Computed values

NaLaSnO4 (P4/nmm) was studied in HSE06, where its calculated minimum direct band gap equals 3.998 eV.
trigonal Mg<sub>2</sub>CdZn<sub>3</sub>Te<sub>6</sub> (No. 156) (ε<sub>biax</sub> = +1.6% in the (0001) plane) was studied in r²SCAN, where its calculated minimum direct band gap equals 1.605 eV.